With r2SCAN meta-GGA, we obtain for Ga<sub>4</sub>BAs<sub>4</sub>Sb [#160] a ΔH<sub>f</sub> of -0.17 eV atom⁻¹.
Calculations on TaCu<sub>3</sub>Al<sub>2</sub> [#194] with PET-OMAD-S (machine-learned potential) yield a ΔH<sub>f</sub> of -0.18 eV atom⁻¹.
Calculations on ErPdBi [F-43m] with r2SCAN meta-GGA yield a ΔH<sub>f</sub> of -1.13 eV atom⁻¹.
With HSE06 hybrid DFT, we obtain for YTlSeTe [#187] a ΔH<sub>f</sub> of -1.41 eV atom⁻¹.
Calculations on Ta<sub>4</sub>O<sub>5</sub> [#87] with r2SCAN meta-GGA yield a ΔH<sub>f</sub> of -1.88 eV atom⁻¹.
Calculations on HfZrSe<sub>2</sub>Te<sub>2</sub> [#164] with r2SCAN+rVV10 yield a ΔH<sub>f</sub> of -1.28 eV atom⁻¹.
With TM, we obtain for BaPt<sub>3</sub>Cu<sub>2</sub> [#191] a ΔH<sub>f</sub> of -0.42 eV atom⁻¹.
Calculations on Mg<sub>2</sub>Cd<sub>2</sub>S<sub>3</sub>Se [#35] with MACE-MPA-0 (machine-learned potential) yield a ΔH<sub>f</sub> of -1.00 eV atom⁻¹.